Computed values

crystal & space group & system & method & result & experiment \\
\hline
WAg & Cmmm, No. 65 & - & rVV10 & average volume per atom 17 A^3/atom & - \\
ilmenite NaSbO3 & R-3 & +1.2% biaxial strain in the (0001) plane & HSE06@PBE & calculated minimum vertical band gap 4.258 eV & unstrained NaSbO3 (ilmenite, R-3): band gap = 3.6 eV \\
ordered Hf$_{0.25}$Zr$_{0.25}$Ti$_{0.5}$N & Pmmm, No. 47 & (010) plane strained biaxially by +1.6% & GGA-PBEsol & unit-cell edge length a 3.158 Å; unit-cell edge length b 4.350 Å; c-axis lattice parameter 6.320 Å; mass density 8.061 g/cc; average nearest-neighbor distance 2.175 Å; minimum first-shell coordination distance d$_{min}$ of Zr 2.175 Å & - \\
CSi$_3$O$_8$ & P3m1, No. 156 & - & GGA-PBE & average volume per atom 15 A^3/atom & - \\